AgNiF3 (R-3c) / r²SCAN+U / energy above the convex hull 0.0 meV atom⁻¹ / ρ 6.10 g/cm³
monoclinic F5 K2 Na2 (No. 12) / r²SCAN / magnetic polarization J 0.083 T
tetragonal Ag1 Br4 Li2 Rb1 (No. 121) / r²SCAN+rVV10 / computed E_g 3.53 eV
triclinic Au6 Ca1 Zn3 (No. 1) / r²SCAN / electron occupation of the 5d subshell per gold atom 9.8 / centroid of the occupied Au 5d PDOS (E_F = 0) -4.83 eV / electron occupation of the 3d subshell per zinc atom 10 / centroid of the occupied Zn 3d PDOS (E_F = 0) -7.73 eV
cubic As1 Au1 Ca2 (No. 225) / r²SCAN / formation enthalpy -1.09 eV atom⁻¹
monoclinic Bi2 Pd3 Sb2 (No. 12) / r²SCAN / mean atomic volume 23.3 Å3/atom
orthorhombic Rb2 S1 Se2 (No. 36) / HSE / computed direct band gap 2.06 eV / computed band gap including spin-orbit coupling 1.86 eV
monoclinic ordered Ba0.5Sr0.5Sn2 (No. 10) / r²SCAN / reflectance at 450 nm 52 % / reflectance at 550 nm 50 % / reflectance at 633 nm 49 % / reflectance at 650 nm 49 %